Within r2SCAN ΔSCF on r2SCAN+rVV10 geometries, a C atom (bonded to 2 H, C and S) of intact adsorbed EtSH on hydroxylated m-HfO$_2$(-111) surface with terminal OH, bridging OH and H$_2$O coverages of 2.3, 2.3 and 2.3 nm⁻² (coverage = 0.76/nm2) (remark: its lab check passed, but had no case like this) is found to have a C 1s BE (vs. E$_{vac}$ of the adsorbate-free surface, one-point calibration to experiment) of 290.58 eV.

A C atom (in CH3; bonded to 3 H, and to Ru of the surface) of reacted ZnMe2 (split into CH3Zn (on Ru) and CH3 (on Ru)) on 0.25 ML O(hcp)/Ru(0001)-(2×2) (coverage = 0.99/nm2) was studied in PBEsol ΔSCF on r2SCAN+rVV10 geometries (remark: its lab check passed, but had no case like this; other products may be lower), where its C 1s core-level binding energy (CLBE, Fermi-level reference, aligned to one measured peak) equals 282.47 eV.

Within PBEsol ΔSCF on r2SCAN+rVV10 geometries, a C atom (bonded to O and 2 C) of intact adsorbed acetylacetone (enol) on bare Pt(111) (coverage 0.94 per nm²) (remark: its lab check passed, but had no case like this) is found to have a C 1s core-level binding energy (CLBE, Fermi-level reference, aligned to one measured peak) of 285.79 eV.

Within r2SCAN ΔSCF on r2SCAN+rVV10 geometries, a C atom (bonded to H and 2 C; one of 7 alike) of intact adsorbed MgCp2 on hydroxylated α-Al$_2$O$_3$(0001) (15.3 bridging OH/nm²) (coverage = 0.73/nm2) (remark: its lab check passed, but had no case like this; partly dissociated, with a bond stretched by over 18%) is found to have a C 1s BE (vs. E$_{vac}$ of the adsorbate-free surface, one-point calibration to experiment) of 286.93 eV.